With HSE06 hybrid DFT, we obtain for monoclinic La2Ag2Cu [No. 12] an enthalpy of formation of -0.2 eV atom⁻¹.
Calculations on KTlCdSiS4 [I222] with HSE06 hybrid DFT yield an enthalpy of formation of -0.8 eV atom⁻¹.
Calculations on cubic PbMoF6 [No. 225] with r2SCAN meta-GGA yield an enthalpy of formation of -2.6 eV atom⁻¹.
With r²SCAN+rVV10, we obtain for orthorhombic RuW3Ni2Cu2Al8 [No. 69] an enthalpy of formation of -0.2 eV atom⁻¹.